DFT results

SevenNet-l3i5 (machine-learned potential) predicts that trigonal SnTlScBr$_{6}$ [P312] has a single-crystal elastic constant C44 of 4.01 GPa, a Hill-averaged Poisson ratio of 0.371, a longitudinal sound velocity v$_{l}$ (polycrystalline) of 1.951 km s⁻¹, an aggregate shear-wave velocity V$_{S}$ of 0.884 km s⁻¹ and a Debye temperature from elastic constants of 87.65 K. r²SCAN predicts that rhombohedral ordered InP$_{0.75}$As$_{0.25}$ [R3m] (remark: doubtful) has a basal-plane (⊥ c) lattice thermal conductivity at T = 300 K of 33.38 W m⁻¹ K⁻¹. HSE predicts that trigonal GaTl$_{2}$La$_{3}$ [P$\bar{3}$m1] has an atomic volume of 30.0 A^3/atom. evGW0@PBEsol predicts that CaTeO4 [P2/c] (on the lattice of CaWO4) has a calculated band gap of 4.85 eV. GGA-PBEsol predicts that tetragonal V$_{5}$Ta$_{2}$ [I4/mmm] (remark: without LO-TO splitting) has a highest phonon wavenumber at q = 0 (without LO–TO splitting) of 270 cm⁻¹. GGA-PBEsol predicts that tetragonal GaAgPtPd [I4/mmm] (+1% (001) biaxial strain) has an atomic volume of 15.1 A^3/atom. HSE gives tetragonal GaAgTe$_{2}$ [I$\bar{4}$2d] (+1.5% (110) biaxial strain) (remark: without LO-TO splitting) a highest phonon wavenumber at q = 0 (without LO–TO splitting) of 200 cm⁻¹. HSE gives monoclinic HgZnCd$_{2}$Be$_{2}$S$_{6}$ [Cm] a calculated band gap of 2.35 eV. PET-OMAD-S (machine-learned potential) predicts that tetragonal ordered Hg$_{0.8}$Zn$_{0.2}$S [I$\bar{4}$m2] (uniaxially strained by -0.5% along [100]) has a minimum optical phonon frequency ω$_{min}$ at the Γ point (imaginary modes negative) of 14.58 cm⁻¹. PET-OMat-S (machine-learned potential) gives hexagonal Au$_{5}$Sc [P$\bar{6}$2m] a minimum optical phonon frequency ω$_{min}$ at the Γ point (imaginary modes negative) of 36.87 cm⁻¹. In experiments on unstrained CaF2 (CaF2 type, Fm-3m), the density is 3.18 g/cm³. In experiments on unstrained CaF2 (cubic, Fm-3m), a = 5.46 Å. r²SCAN predicts that cubic CaF$_{2}$ (uniaxially strained by -2.25% along [111]) has a lattice parameter along the a axis of 5.438 angstrom, a density of 3.227 g/cm³, a mean nearest-neighbor separation of 2.323 angstrom, a minimum first-shell coordination distance d$_{min}$ of F of 2.323 angstrom, a longest F bond length in the first coordination shell of 2.365 angstrom and an average lateral strain of 0.747 %. r²SCAN-L gives TiMo3 [Fm-3m] a calculated band gap of 0.00 eV.